Calculated properties

Mn-on-Al substitutional defect at a CsCl-type NiAl Σ5 (310)[001] symmetric tilt CSL boundary, 1.29 solutes per nm² of boundary
functional: DFT (r2SCAN)
shortest Mn-Ni distance: 2.63 Å
shortest Mn-Al distance: 2.85 Å
expansion normal to the boundary, relative to the clean one: 0.01 Å
magnetic moment of the Mn solute: 3.92 μB